Simulation summary

| formula | case | theory | remark | result |
|---|---|---|---|---|
| bare β-Si3N4(0001) | C atom (bonded to 2 H, C and Al, and to Si of the surface) of intact adsorbed AlEt3, coverage 0.67 per nm² | r²SCAN on r²SCAN+rVV10 geometries | the surface is metastable, as it has a lower form; at best metastable, as a reacted form is lower | Bader charge of C (ground state) -0.77 e; Bader charge of C (with the core hole, counting its charge) -1.48 e; adsorbate's gain of Bader electrons with the core hole (which overstates the charge transfer) 0.23 |
| amorphous HfO2 with 6.7 F per nm² | C atom (bonded to 3 H and In; C-In 2.14 Å) of intact adsorbed InMe3, coverage 0.84 per nm² | r²SCAN on r²SCAN+rVV10 geometries | one small patch, and a learned potential made the glass; the surface is metastable, as it has a lower form | Bader charge of C (ground state) -0.39 e; Bader charge of C (with the core hole, counting its charge) -1.22 e; adsorbate's gain of Bader electrons with the core hole (which overstates the charge transfer) 0.11 |
| bare Ru(0001) | C atom (bonded to 3 H and Si; one of 2 alike) of intact adsorbed SiMe2Cl2, coverage 0.99 per nm² | r²SCAN on r²SCAN+rVV10 geometries | at best metastable, as a reacted form is lower | Bader charge of C (ground state) -0.74 e; range of the initial-state C 1s shifts over the like atoms (highest less lowest) 0.24 eV |